First-principles data

Calculations on a surface O atom (bonded to S of the adsorbate; accepting an H bond from O; 0.9 Å above the adsorbate-free surface's top heavy atom) beside reacted SOCl2 (split into ClO2S (with O from the slab, on Hf) and Cl (on Hf)) on a-HfO₂ (6.7 OH/nm²) (θ = 0.84 nm⁻²) with HSE06 ΔSCF on r²SCAN+rVV10 geometries (remark: its lab check passed, but had no case like this; one small patch, and a learned potential made the glass; other products may be lower) yield a core-level O 1s binding energy (from the vacuum level of the adsorbate-free surface, calibrated to one measured line) of 536.39 eV and a core-level O 1s binding-energy shift (relative to the substrate's own line) of 2.04 eV.
Calculations on an O atom (in C7H5O2Ru; bonded to C; one of 2 alike) of the adsorbed product of the step O-H* + RuCpEt(CO)2 → O-Ru(C5H5)(CO)2* + C2H6 on α-cristobalite SiO₂(101) surface with 4.9 single silanol groups per nm² (θ = 0.61 nm⁻²) with r²SCAN ΔSCF on r²SCAN+rVV10 geometries (remark: its lab check passed, but had no case like this; the product may have lower forms) yield a core-level O 1s binding energy (from the vacuum level of the adsorbate-free surface, calibrated to one measured line) of 539.54 eV, a core-level O 1s binding-energy shift (relative to the substrate's own line) of 1.57 eV, an initial-state part of the O 1s shift (relative to the substrate's own line) of 2.16 eV and a final-state (screening) part of the O 1s shift (relative to the substrate's own line) of -0.59 eV.
With PBEsol ΔSCF on r²SCAN+rVV10 geometries, we obtain for an O atom (in CO; bonded to C) of reacted CO (inserted into a surface Si-N bond) on amorphous Si3N4 with 4.3 NH2 and 4.3 NH per nm² (coverage 0.86 per nm²) (remark: its lab check passed, but had no case like this; one small patch, and a learned potential made the glass; the surface is metastable, as it has a lower form; other products may be lower) a core-level O 1s binding energy (from the vacuum level of the adsorbate-free surface, calibrated to one measured line) of 534.90 eV.
With HSE06 ΔSCF on r²SCAN+rVV10 geometries, we obtain for a surface O atom (bonded to 3 Al, and to Si of the adsorbate; 0.1 Å above the adsorbate-free surface's top heavy atom) beside the adsorbed product of the step SiMe3Cl → SiMe3* + Cl* on clean α-Al₂O₃(0001) surface (θ = 0.73 nm⁻²) (remark: its lab check passed, but had no case like this; the product may have lower forms) a core-level O 1s binding energy (from the vacuum level of the adsorbate-free surface, calibrated to one measured line) of 536.74 eV and a core-level O 1s binding-energy shift (relative to the substrate's own line) of 1.50 eV.
Calculations on a surface O atom (bonded to Ga, Zn and In, and to Mg of the adsorbate; 1.7 Å below the adsorbate-free surface's top heavy atom) beside intact adsorbed MgCp2 on bare a-InGaZnO₄ surface (θ = 0.86 nm⁻²) with HSE06 ΔSCF on r²SCAN+rVV10 geometries (remark: its lab check passed, but had no case like this; one small patch, and a learned potential made the glass; partly dissociated, with a bond stretched by over 18%; at best metastable, as a reacted form is lower) yield a core-level O 1s binding energy (from the vacuum level of the adsorbate-free surface, calibrated to one measured line) of 536.16 eV and a core-level O 1s binding-energy shift (relative to the substrate's own line) of 0.11 eV.
With r²SCAN ΔSCF on r²SCAN+rVV10 geometries, we obtain for an O atom (in OH; bonded to H, and to 3 Co of the surface; one of 2 alike) of reacted H2O2 (split into 2 × OH (on Co)) on bare Co(0001) slab (θ = 1.19 nm⁻²) (remark: other products may be lower) a core-level O 1s binding energy (from the Fermi level, calibrated to one measured line) of 531.56 eV.